First-principles data

With r2SCAN, we obtain for an intermetallic U2Co2In(100) slab (P4/mbm) (terminated by U over Co) a tensile surface stress averaged over directions of 0.6 N/m.
With r2SCAN, we obtain for the (100) surface of BaMg2InSn (P4/nmm) (ending in BaMg2InSn over BaMg2InSn) a tensile surface stress averaged over directions of 0.8 N/m.
With r2SCAN, we obtain for the (20-1) surface of Ca3PtSi3 (C2/m) (ending in Ca over Ca and CaSi) a tensile surface stress averaged over directions of 0.7 N/m.
Calculations on an intermetallic ZrIn(100) slab (P4/mmm) (terminated by a half-occupied layer of In over Zr) with r2SCAN yield a tensile surface stress averaged over directions of 0.9 N/m.
Calculations on a (001)-oriented surface of Pd5Ge (palladium germanide) (C2/m) (terminated by a half-occupied layer of Pd over Pd) with r2SCAN yield a tensile surface stress averaged over directions of 1.2 N/m.
With r2SCAN, we obtain for an intermetallic La3Pd2ZnIn3(10-10) slab (P-62m) (terminated by a half-occupied layer of LaZnIn over In) a tensile surface stress averaged over directions of 0.9 N/m.
With r2SCAN, we obtain for an intermetallic HfRh4Zn2Ga(101) slab (P4/mmm) (terminated by a half-occupied layer of Zn over Rh) a tensile surface stress averaged over directions of 1.5 N/m.
With r2SCAN, we obtain for a (0001)-oriented surface of KPt2S3 (potassium platinum sulfide) (R-3m) (terminated by K over 3 S) a tensile surface stress averaged over directions of 0.2 N/m.
With r2SCAN, we obtain for a (001)-oriented surface of Sc2CoSi2 (scandium cobalt silicide) (C2/m) (terminated by Sc over Si) a tensile surface stress averaged over directions of 1.7 N/m.
Calculations on a (100)-oriented surface of BiInS3 (bismuth indium sulfide) (P21/m) (terminated by S over InS) with r2SCAN+rVV10 yield a tensile surface stress averaged over directions of 0.3 N/m.
With r2SCAN+U, we obtain for a manganese metavanadate(010) slab (C2/c) (terminated by 2 O over MnV2) a tensile surface stress averaged over directions of -0.7 N/m.
Calculations on a (130)-oriented surface of ScPt2Si (scandium platinum silicide) (Cmcm) (terminated by Si over Sc) with r2SCAN yield a tensile surface stress averaged over directions of 1.6 N/m.
Calculations on a (010)-oriented surface of CuHg2AlTe4 (copper mercury aluminum telluride) (Pmn21) (terminated by Hg2Te2 over CuAlTe2) with r2SCAN+rVV10 yield a tensile surface stress averaged over directions of 0.2 N/m.
With r2SCAN, we obtain for a (103)-oriented surface of Pd13B2 (palladium boride) (P-1) (terminated by Pd13B2 over Pd13B2) a tensile surface stress averaged over directions of 2.0 N/m.
With r2SCAN+rVV10, we obtain for a (100)-oriented surface of CdTlSb (cadmium thallium antimonide) (Pnma) (terminated by Tl over Cd) a tensile surface stress averaged over directions of 0.8 N/m.
Calculations on a silver sulfide(010) slab (Cmcm) (terminated by S over Ag) with r2SCAN yield a tensile surface stress averaged over directions of 0.5 N/m.